Simulation summary

HfCp(NMe2)3 adsorbed on hydroxylated β-Ga2O3(010), with 5.8 terminal OH and 5.8 bridging OH per nm², coverage 0.73 per nm², reacted: HfC11H25N3 (with H2 from the surface, on O) by r2SCAN+rVV10 (remark: not checked against measurements; other products may be lower) => energy of reactive adsorption from the gas phase, negative for exothermic adsorption -2.57 eV
WCl5 on alpha-cristobalite SiO2(101) bearing 4.9 surface Si-CH3 groups per nm², coverage 0.61 per nm², reacted: split into WCH3Cl4 (with CH3 from the surface, unbound) and Cl (on Si), 1 W-Cl bond opened by HSE06-D3//r2SCAN+rVV10 (remark: not checked against measurements; other products may be lower) => energy of reactive adsorption from the gas phase, negative for exothermic adsorption -0.62 eV
InMe3 adsorbed on AlN(0001), with three F for every four top Al atoms, coverage 1.00 per nm², reacted: split into InC2H6 (on Al and F) and CH3 (on Al), 1 In-C bond opened by HSE06-D3//r2SCAN+rVV10 (remark: not checked against measurements; the slab has an unscreened polarization field; other products may be lower) => energy of reactive adsorption from the gas phase, negative for exothermic adsorption -3.54 eV
HBr adsorbate on a clean InAs(110) substrate, coverage 0.64 per nm², reacted: split into Br (on In) and H (on As), 1 Br-H bond opened by RPBE-D3//r2SCAN+rVV10 (remark: the same calculation in r2SCAN+rVV10 missed its lab check; other products may be lower) => energy of reactive adsorption from the gas phase, negative for exothermic adsorption -1.10 eV
Pt(MeCp)Me3 adsorbed on bare TiN(111), ending in Ti, coverage 1.08 per nm², reacted: split into PtC8H11 (on Ti), 2 × H (on Ti) and CH3 (on Ti), 4 Pt-C and 2 C-H bonds opened by rev-vdW-DF2 (remark: the same calculation in r2SCAN+rVV10 missed its lab check; other products may be lower) => energy of reactive adsorption from the gas phase, negative for exothermic adsorption -10.09 eV
SiMeCl3 adsorbed on bare monoclinic HfO2(-111), coverage 0.76 per nm², reacted: split into SiCH3Cl2 (on Hf and O) and Cl (on Hf), 1 Si-Cl bond opened by r2SCAN+rVV10 (remark: not checked against measurements; other products may be lower) => energy of reactive adsorption from the gas phase, negative for exothermic adsorption -3.00 eV
acetic acid adsorbed on fluorinated wurtzite ZnO(0001), with 5.6 bridging F per nm², coverage 0.92 per nm², reacted: split into C2H3O2 (on Zn) and H (on F), 1 O-H bond opened by RPBE-D3//r2SCAN+rVV10 (remark: not checked against measurements; the slab has an unscreened polarization field; other products may be lower) => energy of reactive adsorption from the gas phase, negative for exothermic adsorption -1.53 eV
H2Se adsorbed on bare monoclinic ZrO2(-111), coverage 0.75 per nm², reacted: split into SeH (on Zr) and H (on O), 1 Se-H bond opened by ωB97M-V//r2SCAN+rVV10 (remark: not checked against measurements; other products may be lower) => energy of reactive adsorption from the gas phase, negative for exothermic adsorption -1.73 eV
H2O2 adsorbate on a clean GaAs(110) substrate, coverage 0.74 per nm², reacted: split into OH2 (on Ga) and O (on As and Ga), 1 O-O and 1 O-H bonds opened and 1 O-H bond formed by rev-vdW-DF2//r2SCAN+rVV10 (remark: the same calculation in r2SCAN+rVV10 missed its lab check; other products may be lower) => energy of reactive adsorption from the gas phase, negative for exothermic adsorption -3.40 eV
SiH2(NHtBu)2 adsorbed on bare Pt(111), coverage 0.60 per nm², reacted: split into SiC8H20N2 (on Pt) and 2 × H (on Pt), 2 Si-H bonds opened by r2SCAN+rVV10 (remark: this method missed its lab check; other products may be lower) => energy of reactive adsorption from the gas phase, negative for exothermic adsorption -4.85 eV
Ti(OiPr)4 adsorbed on Si0.5Ge0.5(100)-(2×1), with one Cl on each dimer atom, coverage 0.41 per nm², reacted: split into TiC9H21O3Cl (with Cl from the surface, unbound) and C3H7O (on Si), 1 Ti-O bond opened by HSE06-D3//r2SCAN+rVV10 (remark: not checked against measurements; one random arrangement of the alloy; other products may be lower) => energy of reactive adsorption from the gas phase, negative for exothermic adsorption -1.09 eV
CO2 adsorbed on silicon (100)-(2×1) with one NH2 and one H on every dimer, the NH2 groups lined up on the same side of the row, coverage 0.85 per nm², reacted: 1 of its O on 1 Si, its C on 1 Si, inserted into a surface bond, and in the surface 1 Si-Si bond opened by ωB97M-V//r2SCAN+rVV10 (remark: not checked against measurements; other products may be lower) => energy of reactive adsorption from the gas phase, negative for exothermic adsorption -0.87 eV
OH adsorbed on diamond(111), with one H on each top C atom, coverage 1.14 per nm², reacted: OH2 (with H from the surface, unbound) by RPBE-D3//r2SCAN+rVV10 (remark: not checked against measurements) => energy of reactive adsorption from the gas phase, negative for exothermic adsorption -1.18 eV
trisilylamine adsorbed on fluorinated bixbyite In2O3(111), with 3.4 bridging F per nm², coverage 0.56 per nm², reacted: split into Si3NH8 (on O) and H (on O), 1 Si-H bond opened by rev-vdW-DF2//r2SCAN+rVV10 (remark: not checked against measurements; electrons probably enter the slab's conduction band, so it's sensitive to the cell and method; other products may be lower) => energy of reactive adsorption from the gas phase, negative for exothermic adsorption -2.51 eV
dicobalt hexacarbonyl tert-butylacetylene adsorbed on bare GaN(10-10), coverage 0.55 per nm², reacted: 1 of its Co on 1 Ga, 2 of its C on 1 N, 3 of its O on 1 Ga, rearranged, and in the adsorbate 1 C-C and 1 Co-C bonds formed by r2SCAN+rVV10 (remark: not checked against measurements; other products may be lower) => energy of reactive adsorption from the gas phase, negative for exothermic adsorption -4.72 eV
clean beta-phase Si3N4(10-10) substrate after SiH2Cl2 adsorption, coverage 0.76 per nm², reacted: split into SiH2Cl (on N) and Cl (on Si), 1 Si-Cl bond opened by RPBE-D3//r2SCAN+rVV10 (remark: not checked against measurements; other products may be lower) => energy of reactive adsorption from the gas phase, negative for exothermic adsorption -3.81 eV